DFT results

Compound, Space group, Functional, Result
Ba₂Ca₂Bi₂O, "I4/mmm, #139", r2SCAN+rVV10, Bader volume averaged over Ba sites 30.1 Å3; Bader volume averaged over Ca sites 14.4 Å3; Bader volume averaged over Bi sites 55.0 Å3; Bader volume averaged over O sites 17.9 Å3
Ca₂Rh₂ZnAl, "Ibam, #72", r²SCAN, absolute value of eQV_zz/h at the aluminum nucleus 3.30 MHz; highest NQR transition frequency for Al 0.905 MHz
Cs2TeS4, C2/m, r2SCAN+rVV10, Bader partial charge averaged over Cs sites 0.81 e; Bader partial charge averaged over Te sites 0.50 e; Bader partial charge averaged over S sites -0.53 e
Sc₂ZrTiO, "P4/mmm, #123", r²SCAN, N_3d(E_F) of Sc in states/(eV·Sc atom) 0.46; N_4d(E_F) of Zr in states/(eV·Zr atom) 0.91; N_3d(E_F) of Ti in states/(eV·Ti atom) 1.52; N_2p(E_F) of O in states/(eV·O atom) 0.018